Computed values

| crystal | case | theory | remark | result |
|---|---|---|---|---|
| reaction Ir(hfac)* + O* → Ir* + CF3C(O)2CHC(CF3)O* on Ir(111) | hfac: hexafluoroacetylacetonate | harmonic transition-state theory on RPBE//rev-vdW-DF2 | the saddle is only one stage's, and another may be higher; DFT didn't follow the whole path | lg(kf/s⁻¹) at 200 °C, site-normalised, unit coverages -25.3; lg(kf/s⁻¹) at 300 °C, site-normalised, unit coverages -19.0; lg(kf/s⁻¹) at 400 °C, site-normalised, unit coverages -14.6; 300 °C reverse rate constant per site at unit coverages, log10(k/s⁻¹) -2.8 |
| the reaction HCOOH* → CHOH* + O* on Rh(211) precovered with 1.7 hfac per nm² | 1.78 nm² cell, hfac: hexafluoroacetylacetonate | harmonic transition-state theory on optB88-vdW//rev-vdW-DF2 | the same calculation in rev-vdW-DF2 missed its lab check on clean surfaces' barriers; the search may have missed a lower arrangement of the layer | log10 of the rate constant of the forward reaction in s⁻¹ at 200 °C 0.2; log10 of the rate constant of the forward reaction in s⁻¹ at 300 °C 2.3; log10 of the rate constant of the forward reaction in s⁻¹ at 400 °C 3.7; 300 °C reverse rate constant per site at unit coverages, log10(k/s⁻¹) 3.4 |
| the reaction SiCl2N(CH3)2* → N(CH3)2* + SiCl2* on Ni-terminated δ-Ni2Si(100) (axes b < a < c) | - | harmonic transition-state theory on r²SCAN+rVV10//rev-vdW-DF2 | the same calculation in rev-vdW-DF2 missed its lab check on barriers | log10 of the rate constant of the forward reaction in s⁻¹ at 200 °C 2.3; log10 of the rate constant of the forward reaction in s⁻¹ at 300 °C 4.3; log10 of the rate constant of the forward reaction in s⁻¹ at 400 °C 5.6; 300 °C reverse rate constant per site at unit coverages, log10(k/s⁻¹) 6.4 |
| SiH3CH3(ads) → SiH2CH3(ads) + H(ads) on Si-terminated NiSi2(111) | - | harmonic transition-state theory on rev-vdW-DF2 | this method missed its lab check on barriers | log10 of the rate constant of the forward reaction in s⁻¹ at 200 °C 4.8; log10 of the rate constant of the forward reaction in s⁻¹ at 300 °C 6.0; log10 of the rate constant of the forward reaction in s⁻¹ at 400 °C 6.9; 300 °C reverse rate constant per site at unit coverages, log10(k/s⁻¹) 0.4; log₁₀ of the surface reaction probability per collision from the gas phase at 300 °C -6.6 |
| surface reaction WCl6(ads) + AlH2(ads) → WCl5(ads) + AlH2Cl(ads) on W(110) | - | harmonic transition-state theory on rev-vdW-DF2 | this method missed its lab check on barriers; only an estimate, as no saddle converged | lg(kf/s⁻¹) at 200 °C, site-normalised, unit coverages 9.0; lg(kf/s⁻¹) at 300 °C, site-normalised, unit coverages 9.7; lg(kf/s⁻¹) at 400 °C, site-normalised, unit coverages 10.2; 300 °C reverse rate constant per site at unit coverages, log10(k/s⁻¹) -24.5 |
| surface reaction CH2CHCCH2(ads) + O(ads) → CH2CHCCH(ads) + OH(ads) on Mo(110) | - | harmonic transition-state theory on RPBE//rev-vdW-DF2 | a lower path, on which other bonds change too, may exist | lg(kf/s⁻¹) at 200 °C, site-normalised, unit coverages -2.7; lg(kf/s⁻¹) at 300 °C, site-normalised, unit coverages 0.2; lg(kf/s⁻¹) at 400 °C, site-normalised, unit coverages 2.2; 300 °C reverse rate constant per site at unit coverages, log10(k/s⁻¹) 3.7 |
| Ta(CH3)2(ads) → Ta(CH2)(CH3)(ads) + H(ads) on Al-terminated Al3Ta(110) | - | harmonic transition-state theory on rev-vdW-DF2 | this method missed its lab check on barriers; the barrier may be too low, as DFT didn't follow the whole path | log10 of the rate constant of the forward reaction in s⁻¹ at 200 °C 7.1; log10 of the rate constant of the forward reaction in s⁻¹ at 300 °C 8.0; log10 of the rate constant of the forward reaction in s⁻¹ at 400 °C 8.6; 300 °C reverse rate constant per site at unit coverages, log10(k/s⁻¹) 10.5 |
| the reaction Al(N(CH3)2)3* → Al(N(CH3)2)2* + N(CH3)2* on Al/Sc-terminated Al3Sc(111) | - | harmonic transition-state theory on RPBE//rev-vdW-DF2 | - | log10 of the rate constant of the forward reaction in s⁻¹ at 200 °C 7.0; log10 of the rate constant of the forward reaction in s⁻¹ at 300 °C 8.0; log10 of the rate constant of the forward reaction in s⁻¹ at 400 °C 8.7; 300 °C reverse rate constant per site at unit coverages, log10(k/s⁻¹) 5.4; log₁₀ of the surface reaction probability per collision from the gas phase at 300 °C -8.3 |
| CH3C(CH2)C(CH2)CH2(ads) → CH3C(CH)C(CH2)CH2(ads) + H(ads) on Al-terminated RuAl(100) | - | harmonic transition-state theory on r²SCAN+rVV10//rev-vdW-DF2 | the same calculation in rev-vdW-DF2 missed its lab check on barriers | log10 of the rate constant of the forward reaction in s⁻¹ at 200 °C 1.9; log10 of the rate constant of the forward reaction in s⁻¹ at 300 °C 3.9; log10 of the rate constant of the forward reaction in s⁻¹ at 400 °C 5.4; 300 °C reverse rate constant per site at unit coverages, log10(k/s⁻¹) 7.6 |
| the reaction CH3I* → CH3* + I* on Si-terminated NbSi2(10-12) | - | harmonic transition-state theory on r²SCAN+rVV10//rev-vdW-DF2 | the same calculation in rev-vdW-DF2 missed its lab check on barriers | log10 of the rate constant of the forward reaction in s⁻¹ at 200 °C 4.9; log10 of the rate constant of the forward reaction in s⁻¹ at 300 °C 6.3; log10 of the rate constant of the forward reaction in s⁻¹ at 400 °C 7.2; 300 °C reverse rate constant per site at unit coverages, log10(k/s⁻¹) -10.1; log₁₀ of the surface reaction probability per collision from the gas phase at 300 °C -3.0 |
| formation of CH3CH(CH3)O* and SiCl* from SiClOCH(CH3)2* on (021)-oriented C49-TiSi2 with silicon termination (axis convention a < c < b) | - | harmonic transition-state theory on rev-vdW-DF2 | this method missed its lab check on barriers | log10 of the rate constant of the forward reaction in s⁻¹ at 200 °C 8.5; log10 of the rate constant of the forward reaction in s⁻¹ at 300 °C 9.2; log10 of the rate constant of the forward reaction in s⁻¹ at 400 °C 9.7; 300 °C reverse rate constant per site at unit coverages, log10(k/s⁻¹) 3.1 |
| surface reaction BBB_ads → B2_ads + B_ads on single-crystal Ru(0001) | - | harmonic transition-state theory on r²SCAN+rVV10//rev-vdW-DF2 | the same calculation in rev-vdW-DF2 missed its lab check on barriers | log10 of the rate constant of the forward reaction in s⁻¹ at 200 °C 4.0; log10 of the rate constant of the forward reaction in s⁻¹ at 300 °C 5.6; log10 of the rate constant of the forward reaction in s⁻¹ at 400 °C 6.7; 300 °C reverse rate constant per site at unit coverages, log10(k/s⁻¹) 8.6 |
| bond cleavage in Mo(NH2)Br3* yielding Mo(NH)Br3* and H* on the Mo/N-terminated (001) facet of β-phase Mo2N | - | harmonic transition-state theory on rev-vdW-DF2 | this method missed its lab check on barriers | log10 of the rate constant of the forward reaction in s⁻¹ at 200 °C 1.9; log10 of the rate constant of the forward reaction in s⁻¹ at 300 °C 3.9; log10 of the rate constant of the forward reaction in s⁻¹ at 400 °C 5.3 |
| the reaction TiNCl3* → TiNCl2* + Cl* on N/Ti-terminated TiN(100) | - | harmonic transition-state theory on RPBE//rev-vdW-DF2 | - | log10 of the rate constant of the forward reaction in s⁻¹ at 200 °C 6.6; log10 of the rate constant of the forward reaction in s⁻¹ at 300 °C 7.7; log10 of the rate constant of the forward reaction in s⁻¹ at 400 °C 8.5; 300 °C reverse rate constant per site at unit coverages, log10(k/s⁻¹) 7.3 |
| Al–F bond cleavage in Al(N(CH3)2)F2* yielding Al(N(CH3)2)F* and F* on the Al/Ni termination of NiAl(110) | - | harmonic transition-state theory on RPBE//rev-vdW-DF2 | - | log10 of the rate constant of the forward reaction in s⁻¹ at 200 °C 6.7; log10 of the rate constant of the forward reaction in s⁻¹ at 300 °C 7.9; log10 of the rate constant of the forward reaction in s⁻¹ at 400 °C 8.7; 300 °C reverse rate constant per site at unit coverages, log10(k/s⁻¹) 12.1; log₁₀ of the surface reaction probability per collision from the gas phase at 300 °C -1.1 |
| the reaction SiF3N(CH3)2* → N(CH3)2* + SiF3* on Si-terminated tetragonal WSi2(112) | - | harmonic transition-state theory on RPBE//rev-vdW-DF2 | the reactant is unbound in this method, so this means little | log10 of the rate constant of the forward reaction in s⁻¹ at 200 °C 3.9; log10 of the rate constant of the forward reaction in s⁻¹ at 300 °C 5.3; log10 of the rate constant of the forward reaction in s⁻¹ at 400 °C 6.3 |
| reaction Zr(N(CH3)2)4* + H* → Zr(N(CH3)2)3* + HN(CH3)2* on Si-terminated ZrSi2(021) (axes c < a < b) | - | harmonic transition-state theory on RPBE//rev-vdW-DF2 | the saddle is only one stage's, and another may be higher; a much lower path may exist; DFT didn't follow the whole path | lg(kf/s⁻¹) at 200 °C, site-normalised, unit coverages 3.9; lg(kf/s⁻¹) at 300 °C, site-normalised, unit coverages 5.8; lg(kf/s⁻¹) at 400 °C, site-normalised, unit coverages 7.1; 300 °C reverse rate constant per site at unit coverages, log10(k/s⁻¹) 4.1 |
| surface reaction SiFN(CH3)2_ads → SiN(CH3)2_ads + F_ads on NiSi(111), Ni/Si termination | - | harmonic transition-state theory on RPBE//rev-vdW-DF2 | the surface itself rearranges | log10 of the rate constant of the forward reaction in s⁻¹ at 200 °C 6.0; log10 of the rate constant of the forward reaction in s⁻¹ at 300 °C 7.3; log10 of the rate constant of the forward reaction in s⁻¹ at 400 °C 8.3 |
| decomposition of surface-bound SiClCH3 to surface-bound CH3 and SiCl on silicon-terminated tetragonal MoSi2(112) | - | harmonic transition-state theory on optB88-vdW//rev-vdW-DF2 | the same calculation in rev-vdW-DF2 missed its lab check on barriers | log10 of the rate constant of the forward reaction in s⁻¹ at 200 °C -1.7; log10 of the rate constant of the forward reaction in s⁻¹ at 300 °C 0.8; log10 of the rate constant of the forward reaction in s⁻¹ at 400 °C 2.6 |
| the reaction HCN* → CH* + N* on Cu(111) | - | harmonic transition-state theory on rev-vdW-DF2 | this method missed its lab check on barriers | log10 of the rate constant of the forward reaction in s⁻¹ at 200 °C -13.0; log10 of the rate constant of the forward reaction in s⁻¹ at 300 °C -8.8; log10 of the rate constant of the forward reaction in s⁻¹ at 400 °C -5.9; 300 °C reverse rate constant per site at unit coverages, log10(k/s⁻¹) 7.9; log₁₀ of the surface reaction probability per collision from the gas phase at 300 °C -20.9 |
| reaction Ir(acac)* → Ir(CH3C(O)CHC(CH2)O)* + H* on Al/Ir-terminated IrAl(110) | acac: acetylacetonate | harmonic transition-state theory on r²SCAN+rVV10//rev-vdW-DF2 | the same calculation in rev-vdW-DF2 missed its lab check on barriers | log10 of the rate constant of the forward reaction in s⁻¹ at 200 °C 6.5; log10 of the rate constant of the forward reaction in s⁻¹ at 300 °C 7.5; log10 of the rate constant of the forward reaction in s⁻¹ at 400 °C 8.3; 300 °C reverse rate constant per site at unit coverages, log10(k/s⁻¹) 3.8 |
| the reaction acac* + O* → CH3C(O)CHC(CH2)O* + OH* on Ni(111) | acac: acetylacetonate | harmonic transition-state theory on RPBE//rev-vdW-DF2 | no saddle was found on the path | lg(kf/s⁻¹) at 200 °C, site-normalised, unit coverages 3.9; lg(kf/s⁻¹) at 300 °C, site-normalised, unit coverages 5.6; lg(kf/s⁻¹) at 400 °C, site-normalised, unit coverages 6.8; 300 °C reverse rate constant per site at unit coverages, log10(k/s⁻¹) 7.0 |
| MoOI3(ads) → MoOI2(ads) + I(ads) on Si-terminated Mo3Si(110) | - | harmonic transition-state theory on rev-vdW-DF2 | this method missed its lab check on barriers | log10 of the rate constant of the forward reaction in s⁻¹ at 200 °C 10.2; log10 of the rate constant of the forward reaction in s⁻¹ at 300 °C 10.6; log10 of the rate constant of the forward reaction in s⁻¹ at 400 °C 10.9; 300 °C reverse rate constant per site at unit coverages, log10(k/s⁻¹) 7.9 |
| AlH(CH3)Cl(ads) → AlH(CH3)(ads) + Cl(ads) on Al-terminated Al3Ti(110) | - | harmonic transition-state theory on r²SCAN+rVV10//rev-vdW-DF2 | the same calculation in rev-vdW-DF2 missed its lab check on barriers | log10 of the rate constant of the forward reaction in s⁻¹ at 200 °C 10.3; log10 of the rate constant of the forward reaction in s⁻¹ at 300 °C 10.7; log10 of the rate constant of the forward reaction in s⁻¹ at 400 °C 11.0; 300 °C reverse rate constant per site at unit coverages, log10(k/s⁻¹) 12.3; log₁₀ of the surface reaction probability per collision from the gas phase at 300 °C 0.0 |